DFT results

- the reaction CH2C(O)CHC(CH2)O* → CH2C(O)CHC(CH)O* + H* on Ru(0001) precovered with 3.9 O per nm², 1.02 nm² cell: harmonic transition-state theory on optB88-vdW//rev-vdW-DF2 (remark: the same calculation in rev-vdW-DF2 missed its lab check on clean surfaces' barriers; the layer rearranges into a higher form than its reference, and a lower one may exist) log10 of the forward rate constant in s⁻¹ (200 °C) -0.5, log10 of the forward rate constant in s⁻¹ (300 °C) 1.9, log10 of the forward rate constant in s⁻¹ (400 °C) 3.7, log10 of the backward rate constant in s⁻¹ (300 °C, per site at unit coverages) 10.8
- reaction Co(iPr-amd)2* + H* → Co(iPr-amd)* + HiPr-amd* on Si-terminated CoSi2(111), HiPr-amd: N,N'-diisopropylacetamidine, iPr-amd: N,N'-diisopropylacetamidinate: harmonic transition-state theory on RPBE//rev-vdW-DF2 (remark: the path may rise further; the barrier may be far too high, as the path may not begin at the reactant's lowest pose; only an estimate, as no saddle converged) log10 of the forward rate constant in s⁻¹ (200 °C, per site at unit coverages) 6.7, log10 of the forward rate constant in s⁻¹ (300 °C, per site at unit coverages) 8.1, log10 of the forward rate constant in s⁻¹ (400 °C, per site at unit coverages) 9.0, log10 of the backward rate constant in s⁻¹ (300 °C, per site at unit coverages) -21.0
- CH3NH* dissociation into CH3* and NH* on Cu(111): harmonic transition-state theory on RPBE//rev-vdW-DF2 log10 of the forward rate constant in s⁻¹ (200 °C) -5.1, log10 of the forward rate constant in s⁻¹ (300 °C) -1.9, log10 of the forward rate constant in s⁻¹ (400 °C) 0.3, log10 of the backward rate constant in s⁻¹ (300 °C, per site at unit coverages) 3.0
- SiH2F2(ads) → SiH2F(ads) + F(ads) on the Mo(110) surface: harmonic transition-state theory on optB88-vdW//rev-vdW-DF2 (remark: the same calculation in rev-vdW-DF2 missed its lab check on barriers; it probably has a faster way to split) log10 of the forward rate constant in s⁻¹ (200 °C) 7.5, log10 of the forward rate constant in s⁻¹ (300 °C) 8.4, log10 of the forward rate constant in s⁻¹ (400 °C) 9.1, log10 of the backward rate constant in s⁻¹ (300 °C, per site at unit coverages) 7.5, log10 of the reaction probability per collision from the gas (300 °C) 0.0
- CHCHCHC(ads) → CCHCHC(ads) + H(ads) on the Ir(111) surface: harmonic transition-state theory on r²SCAN+rVV10//rev-vdW-DF2 (remark: the same calculation in rev-vdW-DF2 missed its lab check on barriers) log10 of the forward rate constant in s⁻¹ (200 °C) 11.6, log10 of the forward rate constant in s⁻¹ (300 °C) 11.9, log10 of the forward rate constant in s⁻¹ (400 °C) 12.1, log10 of the backward rate constant in s⁻¹ (300 °C, per site at unit coverages) 7.5
- reaction Ir(EtCp)(cod)* → Ir(cyclo[C(CHCH3)CHCHCHCH])(cod)* + H* on Al/Ir-terminated IrAl(110), cod: 1,5-cyclooctadiene: harmonic transition-state theory on r²SCAN+rVV10//rev-vdW-DF2 (remark: the same calculation in rev-vdW-DF2 missed its lab check on barriers) log10 of the forward rate constant in s⁻¹ (200 °C) 7.0, log10 of the forward rate constant in s⁻¹ (300 °C) 8.0, log10 of the forward rate constant in s⁻¹ (400 °C) 8.7, log10 of the backward rate constant in s⁻¹ (300 °C, per site at unit coverages) -7.6, log10 of the reaction probability per collision from the gas (300 °C) -0.3
- surface reaction TiCl2(ads) + H(ads) → TiCl(ads) + HCl(ads) on γ-TiAl(110), Al-terminated: harmonic transition-state theory on r²SCAN+rVV10//rev-vdW-DF2 (remark: the same calculation in rev-vdW-DF2 missed its lab check on barriers; the energy of spin polarization is rev-vdW-DF2's; the slab's lower magnetic state isn't used) log10 of the forward rate constant in s⁻¹ (200 °C, per site at unit coverages) -14.3, log10 of the forward rate constant in s⁻¹ (300 °C, per site at unit coverages) -9.3, log10 of the forward rate constant in s⁻¹ (400 °C, per site at unit coverages) -5.7, log10 of the backward rate constant in s⁻¹ (300 °C, per site at unit coverages) 12.1
- splitting of chemisorbed AlBrCl2 into adsorbed AlCl2 and a bromine adatom on Al-terminated Al3Ta(110): harmonic transition-state theory on RPBE//rev-vdW-DF2 log10 of the forward rate constant in s⁻¹ (200 °C) 9.0, log10 of the forward rate constant in s⁻¹ (300 °C) 9.7, log10 of the forward rate constant in s⁻¹ (400 °C) 10.2, log10 of the backward rate constant in s⁻¹ (300 °C, per site at unit coverages) 11.4, log10 of the reaction probability per collision from the gas (300 °C) 0.0
- the reaction SiN(CH3)2* + H* → HN(CH3)2* + Si* on Si-terminated C49-TiSi2(021) (axes a < c < b): harmonic transition-state theory on RPBE//rev-vdW-DF2 (remark: the saddle is only one stage's, and another may be higher; DFT didn't follow the whole path) log10 of the forward rate constant in s⁻¹ (200 °C, per site at unit coverages) -0.4, log10 of the forward rate constant in s⁻¹ (300 °C, per site at unit coverages) 1.9, log10 of the forward rate constant in s⁻¹ (400 °C, per site at unit coverages) 3.6, log10 of the backward rate constant in s⁻¹ (300 °C, per site at unit coverages) 7.3
- cyclo[CCCHCHCH]_ad → CCHCHCHC_ad on the (211) surface of Rh: harmonic transition-state theory on optB88-vdW//rev-vdW-DF2 (remark: the same calculation in rev-vdW-DF2 missed its lab check on barriers) log10 of the forward rate constant in s⁻¹ (200 °C) 8.6, log10 of the forward rate constant in s⁻¹ (300 °C) 9.4, log10 of the forward rate constant in s⁻¹ (400 °C) 10.0, log10 of the backward rate constant in s⁻¹ (300 °C) 0.6
- *CoH(PF3)4 + *H → *Co(PF3)4 + *H2 on the mixed Al/Co-terminated CoAl(110) surface: harmonic transition-state theory on optB88-vdW//rev-vdW-DF2 (remark: the same calculation in rev-vdW-DF2 missed its lab check on barriers; only an estimate, as no saddle converged) log10 of the forward rate constant in s⁻¹ (200 °C, per site at unit coverages) 5.9, log10 of the forward rate constant in s⁻¹ (300 °C, per site at unit coverages) 7.1, log10 of the forward rate constant in s⁻¹ (400 °C, per site at unit coverages) 8.0, log10 of the backward rate constant in s⁻¹ (300 °C, per site at unit coverages) 3.6
- elementary step SiClI* + * → SiCl* + I* on tetragonal MoSi2(112) with Si termination: harmonic transition-state theory on RPBE//rev-vdW-DF2 log10 of the forward rate constant in s⁻¹ (200 °C) 11.5, log10 of the forward rate constant in s⁻¹ (300 °C) 11.6, log10 of the forward rate constant in s⁻¹ (400 °C) 11.7
- COOH* dissociation to CO2* + H* on Si-terminated IrSi(011) (cell axes ordered b < a < c): harmonic transition-state theory on rev-vdW-DF2 (remark: this method missed its lab check on barriers) log10 of the forward rate constant in s⁻¹ (200 °C) 7.8, log10 of the forward rate constant in s⁻¹ (300 °C) 8.7, log10 of the forward rate constant in s⁻¹ (400 °C) 9.3, log10 of the backward rate constant in s⁻¹ (300 °C, per site at unit coverages) 6.2
- reaction of adsorbed Ti(NH2)I3 to give adsorbed Ti(HI)(NH)I2 on a slab of TiN(100) terminated by N/Ti: harmonic transition-state theory on rev-vdW-DF2 (remark: this method missed its lab check on barriers) log10 of the forward rate constant in s⁻¹ (200 °C) -10.3, log10 of the forward rate constant in s⁻¹ (300 °C) -6.0, log10 of the forward rate constant in s⁻¹ (400 °C) -3.0, log10 of the backward rate constant in s⁻¹ (300 °C) 11.1
- the reaction CH3C(CH)O* → CH2C(CH)O* + H* on Si-terminated NiSi2(111): harmonic transition-state theory on r²SCAN+rVV10//rev-vdW-DF2 (remark: the same calculation in rev-vdW-DF2 missed its lab check on barriers) log10 of the forward rate constant in s⁻¹ (200 °C) 2.2, log10 of the forward rate constant in s⁻¹ (300 °C) 3.9, log10 of the forward rate constant in s⁻¹ (400 °C) 5.1, log10 of the backward rate constant in s⁻¹ (300 °C, per site at unit coverages) 8.0
- the reaction CH2NCH* → CH2N* + CH* on Al-terminated θ-CuAl2(001): harmonic transition-state theory on RPBE//rev-vdW-DF2 log10 of the forward rate constant in s⁻¹ (200 °C) -2.4, log10 of the forward rate constant in s⁻¹ (300 °C) 0.3, log10 of the forward rate constant in s⁻¹ (400 °C) 2.2, log10 of the backward rate constant in s⁻¹ (300 °C, per site at unit coverages) -6.5